compound	system	theory	remark	result
aqueous reaction of the H2PO4⁻ ion with Al(OH)2(H2O)–OSi(OH)3 (a molecular model of aluminum silicate) to cleave the Al–O linkage	explicit solvation by 3 further H2O, 1 mol dm⁻³ etchant, mechanism in which the metal first coordinates the new ligand	ωB97M-V/SMD//B3LYP-D4	this method missed its lab check; includes the metal's uptake of water; the metal may hold too few waters; forms with a further bridge, which can be much lower, were left out	relative Gibbs energy of the pre-reactive complex (25 °C, separated reactants as zero) -25.4 kJ/mol; Gibbs free energy difference ΔG at 25 °C of transition state 1 (Al-O formation accompanied by H transfer) with respect to the sum of the isolated reactants -3.4 kJ/mol; Gibbs free energy at 25 °C of intermediate Int1 (after the metal binds a new ligand other than water, before bond cleavage) referenced to the infinitely separated reactants -56.2 kJ/mol; relative free energy of the bond-intact second intermediate bearing a new non-aqua ligand on the metal (25 °C, sum of isolated reactants set to zero) -20.2 kJ/mol; ΔG‡ for Al-O bond cleavage via TS3 measured from the separated reactants at 25 °C -13.0 kJ/mol; ΔGPC relative to isolated reactants (T = 25 °C) -37.1 kJ/mol
the aqueous cleavage of the Si-O bond of Si(OH)3-OSiH3 (a cluster model of SiO2) by HF2⁻	1 further explicit water, etchant at 1 mol/L, associative path	LC-ωPBE-D3(BJ)/SMD//B3LYP-D4	this method missed its lab check; with so few waters the separated reactants lie too high, so the etchant seems too reactive	relative Gibbs energy of the pre-reactive complex (25 °C, separated reactants as zero) 12.9 kJ/mol; free energy of the Si–F bond-forming transition state TS1 relative to the isolated reactants at 25 °C 44.1 kJ/mol; Gibbs free energy change for forming the intermediate adduct from the separated reactants at 25 °C 30.4 kJ/mol; ΔG(TS2, Si–O cleavage + H transfer) vs. separated reactants at 25 °C 46.6 kJ/mol; ΔGPC relative to isolated reactants (T = 25 °C) 18.2 kJ/mol